DFT results

Within DFT-PBE, a lonsdaleite Si(0001) slab (12.7-Å-thick slab passivated with hydrogen) is found to have a distance between the film's outermost nuclei other than H of 10.28 Å and a shortest distance between two atoms other than H of 2.353 Å.
Within DFT-PBEsol, a R8 Ge(10-10) slab (6.4-Å-thick slab passivated with hydrogen) is found to have a distance between the film's outermost nuclei other than H of 6.597 Å and a shortest distance between two atoms other than H of 2.427 Å.